First-principles data

Q: What does r²SCAN+rVV10 give for the cesium mercury antimonide CsHgSb (space group No. 63)?
A: The ΔH_f is -0.40 eV/atom.

Task: estimate the r²SCAN+rVV10 result for Ca5AsS4 (space group I4/m).
Answer: ΔH_f -2.12 eV/atom